{"formula": "V_O + H near the interface of a-Al2O3 on a-SiO2", "case": "depth in a-Al2O3 = 1.2 Å, relative to interface 2", "xc": "TASK", "remark": "one site in one model; the same calculation in HSE06 missed its lab check", "(+1/-1) charge transition level above the VBM of amorphous Al2O3 [eV]": 3.76}